First-principles data

HfSiO4 (I41/amd), vacancy of O next to interstitial H, charge +1, atom: Si with 1 H at 1.52 Å and 3 O at 1.61 Å, 1.5 Å from the defect by r2SCAN ΔSCF (remark: such values missed their lab check; the H fills the vacancy; the frozen core may make Si's shifts 10 to 20% too large) -> Si 2p binding energy shift with respect to the pristine bulk 0.42 eV, initial-state contribution to the Si 2p core-level shift relative to the perfect crystal 0.57 eV, final-state contribution to the Si 2p core-level shift relative to the perfect crystal -0.15 eV
reaction Mo(N(CH3)2)4* + H* → Mo(N(CH3)2)3* + HN(CH3)2* on Si-terminated hexagonal MoSi2(10-11) by RPBE//rev-vdW-DF2 (remark: only an estimate, as no saddle converged; further bonds break past the saddle) -> activation barrier with respect to the separately adsorbed reactants 0.96 eV